Calculated properties

* α-aluminum(III) oxide, defect pair of a substitutional F impurity at the O site and a substitutional La impurity at the Al site, ground-state configuration in each charge state: DD-r2SCAN (remark: not checked against measurements) lowest principal value of the elastic dipole tensor for q = +1, EF = E_VBM (positive = expansive) 26.8 eV, elastic dipole tensor, middle principal component, q = +1, EF at VBM, positive if the defect expands the lattice 35.4 eV, most positive principal value of the elastic dipole tensor for charge state +1, Fermi level pinned at the VBM (positive for an expansive defect) 37.3 eV
* cubic yttrium sesquioxide (space group Ia-3, #206), W interstitial, minimum-energy geometry along the jump path: DFT (PBEsol) (remark: the supercell may bias an open shell's anisotropy; not checked against measurements) lowest principal value of the elastic dipole tensor for q = +2, EF = E_VBM (positive = expansive) 6.9 eV, elastic dipole tensor, middle principal component, q = +2, EF at VBM, positive if the defect expands the lattice 9.1 eV, most positive principal value of the elastic dipole tensor for charge state +2, Fermi level pinned at the VBM (positive for an expansive defect) 14.3 eV
* monoclinic zirconium(IV) oxide (space group P21/c, #14), defect pair of a substitutional Nb impurity at the Zr site and an O self-interstitial, ground-state configuration in each charge state: DFT (r2SCAN) (remark: the supercell may bias an open shell's anisotropy; not checked against measurements) lowest principal value of the elastic dipole tensor for q = -2, EF = E_VBM (positive = expansive) -3.0 eV, elastic dipole tensor, middle principal component, q = -2, EF at VBM, positive if the defect expands the lattice 0.1 eV, most positive principal value of the elastic dipole tensor for charge state -2, Fermi level pinned at the VBM (positive for an expansive defect) 6.7 eV
* 4H-carborundum, defect pair of a substitutional S impurity at the C site and a substitutional Ti impurity at the Si site, ground-state configuration in each charge state: hybrid DFT (HSE06) (remark: not checked against measurements) P_min (q = 0), lowest principal value of the elastic dipole tensor Pij (P > 0 for expansion) 14.5 eV, median of the three elastic dipole tensor eigenvalues for the defect with charge 0 (positive when the crystal tends to expand) 26.3 eV, P1 in the 0 charge state (elastic dipole principal values ordered P1 ≥ P2 ≥ P3, positive for dilatation of the crystal) 26.3 eV
* alpha-quartz SiO2 (space group P3221), Al on Si's site next to Ga on Si's site, in its lowest form at each charge: DD-r2SCAN (remark: the supercell may bias an open shell's anisotropy; not checked against measurements) lowest principal value of the elastic dipole tensor for q = -1, EF = E_VBM (positive = expansive) 1.0 eV, elastic dipole tensor, middle principal component, q = -1, EF at VBM, positive if the defect expands the lattice 3.5 eV, most positive principal value of the elastic dipole tensor for charge state -1, Fermi level pinned at the VBM (positive for an expansive defect) 7.8 eV
* beta-Ga2O3 (space group C2/m), Ge on Ga's site next to N on O's site, in its lowest form at each charge: hybrid DFT (HSE06) (remark: the pair may not be bound; not checked against measurements) lowest principal value of the elastic dipole tensor for q = +2, EF = E_VBM (positive = expansive) -8.0 eV, elastic dipole tensor, middle principal component, q = +2, EF at VBM, positive if the defect expands the lattice 3.5 eV, most positive principal value of the elastic dipole tensor for charge state +2, Fermi level pinned at the VBM (positive for an expansive defect) 7.0 eV
* aluminium nitride, defect pair of a substitutional Ga impurity at the Al site and a N self-interstitial, ground-state configuration in each charge state: DD-r2SCAN (remark: not checked against measurements) lowest principal value of the elastic dipole tensor for q = +3, EF = E_VBM (positive = expansive) 13.2 eV, elastic dipole tensor, middle principal component, q = +3, EF at VBM, positive if the defect expands the lattice 14.2 eV, most positive principal value of the elastic dipole tensor for charge state +3, Fermi level pinned at the VBM (positive for an expansive defect) 36.9 eV
* gallium mononitride, defect pair of a substitutional Be impurity at the Ga site and a substitutional Cd impurity at the Ga site, ground-state configuration in each charge state: DD-r2SCAN (remark: the pair may not be bound; not checked against measurements) lowest principal value of the elastic dipole tensor for q = -2, EF = E_VBM (positive = expansive) 1.0 eV, elastic dipole tensor, middle principal component, q = -2, EF at VBM, positive if the defect expands the lattice 2.0 eV, most positive principal value of the elastic dipole tensor for charge state -2, Fermi level pinned at the VBM (positive for an expansive defect) 6.7 eV
* baddeleyite-type hafnium(IV) oxide, defect pair of a substitutional Sn impurity at the Hf site and a substitutional Sn impurity at the Hf site, ground-state configuration in each charge state: hybrid DFT (HSE06) (remark: not checked against measurements) P_min (q = 0), lowest principal value of the elastic dipole tensor Pij (P > 0 for expansion) -3.2 eV, median of the three elastic dipole tensor eigenvalues for the defect with charge 0 (positive when the crystal tends to expand) -1.4 eV, P1 in the 0 charge state (elastic dipole principal values ordered P1 ≥ P2 ≥ P3, positive for dilatation of the crystal) 5.0 eV
* hexagonal lanthanum sesquioxide, defect pair of a substitutional N impurity at the O site and a substitutional Si impurity at the La site, ground-state configuration in each charge state: DFT (r2SCAN) (remark: not checked against measurements) P_min (q = 0), lowest principal value of the elastic dipole tensor Pij (P > 0 for expansion) -10.3 eV, median of the three elastic dipole tensor eigenvalues for the defect with charge 0 (positive when the crystal tends to expand) -9.6 eV, P1 in the 0 charge state (elastic dipole principal values ordered P1 ≥ P2 ≥ P3, positive for dilatation of the crystal) 2.2 eV
* elemental silicon, defect pair of S at a substitutional site and the vacancy, ground-state configuration in each charge state: hybrid DFT (HSE06) lowest principal value of the elastic dipole tensor for q = -1, EF = E_VBM (positive = expansive) -20.5 eV, elastic dipole tensor, middle principal component, q = -1, EF at VBM, positive if the defect expands the lattice -9.4 eV, most positive principal value of the elastic dipole tensor for charge state -1, Fermi level pinned at the VBM (positive for an expansive defect) -5.1 eV
* germanium, defect pair of Al at a substitutional site and As at a substitutional site, ground-state configuration in each charge state: DFT (r2SCAN) P_min (q = 0), lowest principal value of the elastic dipole tensor Pij (P > 0 for expansion) 0.9 eV, median of the three elastic dipole tensor eigenvalues for the defect with charge 0 (positive when the crystal tends to expand) 1.5 eV, P1 in the 0 charge state (elastic dipole principal values ordered P1 ≥ P2 ≥ P3, positive for dilatation of the crystal) 1.5 eV
* rhombohedral lanthanum aluminium oxide, defect pair of a substitutional Hf impurity at the Al site and a La monovacancy, ground-state configuration in each charge state: HSEsol (remark: rough, as the host's stress is far from linear; not checked against measurements) lowest principal value of the elastic dipole tensor for q = -2, EF = E_VBM (positive = expansive) 12.6 eV, elastic dipole tensor, middle principal component, q = -2, EF at VBM, positive if the defect expands the lattice 20.3 eV, most positive principal value of the elastic dipole tensor for charge state -2, Fermi level pinned at the VBM (positive for an expansive defect) 21.7 eV